DFT results

When ordered LiAl0.5In0.5Te2 (space group I-4, no. 82) is calculated with WC (remark: doubtful: it includes the strain energy of another functional's geometry), the ΔE_mix vs. I-42d LiInTe2 and I-42d LiAlTe2 is -0.878 meV/atom.